Computed values

According to PBEsol, an Al_P^0 center in Al4PAs3 (space group #25) (biaxial ε_∥ = -2.4% on (001), 32 atoms/cell) has a mean outward relaxation of the nearest neighbours around the defect of 0.112 angstrom and a largest host-atom relaxation distance of 0.328 angstrom.
According to PBE, a Vac_Si^0 center (4-fold site) in calcium zinc silicide CaZn2Si2 (space group #44) (25 atoms/cell) has a mean outward relaxation of the nearest neighbours around the defect of 0.009 angstrom and a largest host-atom relaxation distance of 0.096 angstrom.
At the PBE level, a Vac_Lu^0 center (site 1 of 2) in lutetium tantalum niobium oxide Lu2TaNbO8 (space group #3) (24 atoms/cell) shows a mean outward relaxation of the nearest neighbours around the defect of 0.171 angstrom and a largest host-atom relaxation distance of 0.315 angstrom.
According to PBEsol, a Vac_N^0 center (site 3 of 5) in In6N5P (space group #156) (36 atoms/cell) has a mean outward relaxation of the nearest neighbours around the defect of -0.129 angstrom and a largest host-atom relaxation distance of 0.686 angstrom.